Computed values

Crystal & Space group & System & Theory & Remark & Result \\
\hline
Mg$_{11}$YCu & C2/m, No. 12 & - & MS-PBEl & doubtful & average DOS within approximately ±0.4 eV of the Fermi level 0.477 states/eV per atom \\
4Hb-tantalum(IV) selenide & - & - & rVV10 & - & average DOS within approximately ±0.4 eV of the Fermi level 0.573 states/eV per atom \\
Ti$_{2}$Co$_{3}$Ir & Pmn2$_{1}$, No. 31 & - & DFT-PBEsol & - & average DOS within approximately ±0.4 eV of the Fermi level 0.982 states/eV per atom \\
Sb4AsTe7 & P-3m1 & - & PBEsol+D3(BJ) & - & average DOS within approximately ±0.4 eV of the Fermi level 0.388 states/eV per atom \\
IrAl$_{3}$ & Pnma, No. 62 & - & DFT-HSE06 & - & average DOS within approximately ±0.4 eV of the Fermi level 0.191 states/eV per atom \\
T′-lanthanum copper oxide & I4/mmm, No. 139 & Cu-site vanadium, sublattice concentration 1/5 & optB88-vdW & - & average DOS within approximately ±0.4 eV of the Fermi level 0.100 states/eV per atom; spin polarization ratio near the Fermi energy -1.85 %; M$_{tot}$ per cell 0.988 μ_B; maximum atom-resolved spin moment 0.950 μ_B \\
Al$_{8}$Si & I4/mmm, No. 139 & Al-site Tl (next to 10 Al and 2 Si), sublattice concentration 1/64 & DFT-r2SCAN & - & average DOS within approximately ±0.4 eV of the Fermi level 0.379 states/eV per atom \\
δ-Pd$_{2}$Al$_{3}$ & P$\bar{3}$m1, No. 164 & Pd-site Ti, sublattice concentration 1/18 & DFT-HSE06 & - & average DOS within approximately ±0.4 eV of the Fermi level 0.240 states/eV per atom \\
Mg$_{3}$ScZn$_{8}$ & P3m1, No. 156 & neutral Sc antisite on the Zn site (site 4 of 4), supercell size: 36 atoms & DFT-r2SCAN & - & average DOS within approximately ±0.4 eV of the Fermi level 0.355 states/eV per atom \\
MgY$_{2}$Al & P4/mmm, No. 123 & neutral vacancy on the Al sublattice, supercell size: 32 atoms & DFT-r2SCAN & - & average DOS within approximately ±0.4 eV of the Fermi level 0.752 states/eV per atom \\
ScPdNiSi$_{3}$ & C2/m, No. 12 & Pd-site In, sublattice concentration 1/8 & DFT-HSE06 & - & average DOS within approximately ±0.4 eV of the Fermi level 0.287 states/eV per atom \\
Pd$_{6}$AuAg & P4/mmm, No. 123 & Pd-site Pt (next to 4 Ag and 8 Pd), sublattice concentration 1/24 & DFT-PBEsol & - & average DOS within approximately ±0.4 eV of the Fermi level 1.158 states/eV per atom \\
rhombohedral molybdenum diboride & - & - & OFR2 & - & average DOS within approximately ±0.4 eV of the Fermi level 0.298 states/eV per atom \\
Y$_{2}$Au$_{3}$AgGa$_{4}$ & P$\bar{4}$m2, No. 115 & - & HISS & - & average DOS within approximately ±0.4 eV of the Fermi level 0.367 states/eV per atom \\
PdAgTl$_{2}$Cl$_{6}$ & Fm$\bar{3}$m, No. 225 & Tl-site Sn, sublattice concentration 1/8 & DFT-PBEsol & - & average DOS within approximately ±0.4 eV of the Fermi level 0.241 states/eV per atom \\
In$_{5}$GaAs$_{2}$Sb$_{4}$ & Pm, No. 6 & - & DFT-HSE06 & - & average DOS within approximately ±0.4 eV of the Fermi level 0.409 states/eV per atom \\
YZrCu$_{4}$Si$_{4}$ & P4/mmm, No. 123 & Cu-site Fe, with 6.25% iron & HSE12s & - & average DOS within approximately ±0.4 eV of the Fermi level 0.181 states/eV per atom; spin polarization ratio near the Fermi energy -6.64 %; M$_{tot}$ per cell 1.999 μ_B; maximum atom-resolved spin moment 2.491 μ_B \\
Ti2HfCN2 & P-3m1 & Zr substituting for Hf, 25% Zr & WC & - & average DOS within approximately ±0.4 eV of the Fermi level 0.340 states/eV per atom \\
Li$_{2}$ReO$_{3}$ & R$\bar{3}$c, No. 167 & Re-site vanadium, sublattice concentration 1/8 & r²SCAN+rVV10 & - & average DOS within approximately ±0.4 eV of the Fermi level 0.180 states/eV per atom; spin polarization ratio near the Fermi energy 72.56 %; M$_{tot}$ per cell 21.98 μ_B; maximum atom-resolved spin moment 1.745 μ_B \\
Sr$_{3}$FeSn$_{2}$O$_{9}$ & P$\bar{3}$m1, No. 164 & - & MS-PBEl & - & average DOS within approximately ±0.4 eV of the Fermi level 0.172 states/eV per atom; spin polarization ratio near the Fermi energy -96.09 %; maximum atom-resolved spin moment 1.696 μ_B \\
GeSiC & Cm, No. 8 & - & DFT (LDA) & - & average DOS within approximately ±0.4 eV of the Fermi level 0.121 states/eV per atom \\
FeW$_{7}$B$_{4}$ & Amm2, No. 38 & widely separated impurity pair & DFT-PBEsol & - & average DOS within approximately ±0.4 eV of the Fermi level 0.590 states/eV per atom; spin polarization ratio near the Fermi energy -8.40 %; M$_{tot}$ per cell 2.468 μ_B; maximum atom-resolved spin moment 1.127 μ_B \\
Ba$_{2}$ZnGa$_{4}$Ge$_{3}$ & P$\bar{4}$m2, No. 115 & - & SOGGA & - & average DOS within approximately ±0.4 eV of the Fermi level 0.313 states/eV per atom \\
Y$_{3}$SeS$_{2}$ & P$\bar{3}$m1, No. 164 & Y-site Sc (next to 6 S), sublattice concentration 1/12 & DFT-PBEsol & - & average DOS within approximately ±0.4 eV of the Fermi level 0.472 states/eV per atom \\
La$_{4}$SbAs$_{2}$Te & P2/m, No. 10 & Te-site Se, sublattice concentration 1/4 & DFT-HSE06 & - & average DOS within approximately ±0.4 eV of the Fermi level 0.254 states/eV per atom \\
tantalum disilicide (TaSi$_{2}$) & P3$_{2}$12, No. 153 & Ta-site Ni, sublattice concentration 1/9 & r²SCAN+rVV10 & - & average DOS within approximately ±0.4 eV of the Fermi level 0.297 states/eV per atom \\
Ni$_{6}$SiS$_{2}$ & I4mm, No. 107 & neutral interstitial B, supercell size: 36 atoms & r²SCAN+rVV10 & - & average DOS within approximately ±0.4 eV of the Fermi level 0.555 states/eV per atom \\
La$_{2}$Pt$_{5}$Zn$_{5}$ & Pmmm, No. 47 & - & HSE12s & - & average DOS within approximately ±0.4 eV of the Fermi level 0.380 states/eV per atom \\
Ca$_{3}$Ni$_{6}$Cu$_{2}$Al & C2/m, No. 12 & neutral vacancy on the Cu sublattice, supercell size: 36 atoms & DFT-HSE06 & - & average DOS within approximately ±0.4 eV of the Fermi level 0.355 states/eV per atom \\
AgCuAu$_{2}$Sn$_{2}$ & C2/m, No. 12 & - & DFT-PBEsol & - & average DOS within approximately ±0.4 eV of the Fermi level 0.317 states/eV per atom \\
BaMgAl$_{3}$ & I$\bar{4}$m2, No. 119 & - & MS-B86bl & - & average DOS within approximately ±0.4 eV of the Fermi level 0.341 states/eV per atom \\
Sr$_{3}$Ca$_{3}$V$_{4}$O$_{14}$ & Cmmm, No. 65 & - & DFT-HSE06 & - & average DOS within approximately ±0.4 eV of the Fermi level 0.229 states/eV per atom \\